rhombohedral CuAgTa2O6 in R32, No. 155 by DFT-PBEsol -> softest optical mode frequency at q = 0 (negative if unstable) 53.49 1/cm